Formula & Space group & Method & Result \\
\hline
triclinic ordered CaZr0.25Ti0.75SiO5 & P-1 & r2SCAN & atomic volume 12 A^3/atom \\
rhombohedral CaSn2P2 & R-3m & vdW-DF3-opt2 & magnetic moment 0.0 Bohr magnetons per atom \\